Computed values

At the PBE+D3(BJ) level, a Sn-on-In substitution (Sn_In) (next to 1 As and 3 P) in In2PAs (space group R3m, #160) (site fraction 1/14) shows a computed HOMO-LUMO energy gap ΔEHL of 0.000 eV.
According to PBEsol, C substituting for Ge (site 4 of 5) in SiGe7 (space group Amm2) (1 in 28) has a computed HOMO-LUMO energy gap ΔEHL of 0.000 eV.
According to PBE0, a Sb-on-Si substitution (Sb_Si) in kalsilite (AlKSiO4) (space group P63, #173) (site fraction 1/6) has a computed HOMO-LUMO energy gap ΔEHL of 2.678 eV, a total magnetization of the cell of 1 μ_B and a maximum spin magnetic moment on a single atom of 0.187 μ_B.
According to r2SCAN, Ga substituting for Pb (site 3 of 5) in MgPb7S8 (space group P2/m) (14.3% Ga) has a computed HOMO-LUMO energy gap ΔEHL of 0.000 eV.